Calculated properties

We ran HSE12s on CdSn2O2Br2 (C2/m) and found that its theoretical min. direct gap is 2.853 eV.
We ran HSE06 on the (111) Tl2ReCl6 surface (Fm-3m) (11.2 Å film) (remark: not the ground state) and found that its magnetic moment per atom is 0.33 Bohr magnetons per atom.
When a freestanding sheet of In2Ga4Te3S3 (Cm) (1 layer) is calculated with HSE06+D3(BJ) (remark: doubtful: it includes the strain energy of another functional's geometry), the enthalpy of formation is -0.43 eV atom⁻¹.
When a freestanding sheet of AsP3 (Pm) (1 layer) is calculated with r²SCAN+D3(BJ), the cleavage energy is 0.23 J m-2.
We ran PBEsol on the (111) surface of MgGa3 (Pm-3m) (4.8 Å film) (remark: doubtful: the k-mesh, or the interpolation on it, may be too coarse) and found that its near-Fermi-level density of states (DOS, window half-width ≈ 0.2 eV) is 0.416 states/eV per atom.
We ran rMS-RPBEl on Zr6RuTe2 (P-62m) and found that its average volume per atom is 21.6 Å^3/atom.
We ran LDA on substitutional Ge on the Al site (site 3 of 3) in CuAl5 (P-3m1) (1 in 20) and found that its near-Fermi-level density of states (DOS, window half-width ≈ 0.4 eV) is 0.388 states/eV per atom.
We ran LDA on the (010) surface of La2Se3 (P21/m) (10.6 Å film) and found that its ionization potential is 5.65 eV.
When Cd substituting for Sn in 4H-SnS2 (P63mc) (1 in 18) is calculated with rev-vdW-DF2 (remark: doubtful: the moment doesn't fit the electron count, so bands are partly filled on this k-mesh), the net spin magnetisation per cell is 0.507 μB and the maximum site-projected spin moment is 0.046 μB.
When the (11-20) Cd3ZnS3Te surface (R3m) (12.4 Å film) is calculated with r2SCAN, the ionization potential is 6.06 eV.
We ran HSE06 on the (110) surface of Ru5Pt4 (I4/mmm) (11.5 Å film) and found that its theoretical band-gap energy is 0.00 eV.
When YbZnSn (P63mc) is calculated with r²SCAN+SOC (remark: doubtful: it includes the strain energy of another functional's geometry), the enthalpy of formation is -0.60 eV atom⁻¹.
We ran PBEsol on ScRuIn (I4mm) and found that its C44 is 87.00 GPa, its Voigt-Reuss-Hill Poisson ratio ν_VRH is 0.277, its polycrystalline P-wave velocity is 5.163 km/s, its transverse sound velocity vt of the polycrystalline aggregate is 2.866 km/s and its ΘD (elastic) is 365.1 K.
When ScAgZnAl (F-43m) is calculated with vdW-DF3-opt1, the near-Fermi-level density of states (DOS, window half-width ≈ 0.4 eV) is 0.319 states/eV per atom.
We ran rVV10 on a neutral S-on-Te antisite in VSnS3Te (P3m1) (24-atom cell, from the pure elements) and found that its defect formation energy is -0.72 eV.
When the (110) Fe5Co3PdNi surface (P4mm) (3.8 Å film) is calculated with HISS, the magnetic moment per atom is 2.30 Bohr magnetons per atom.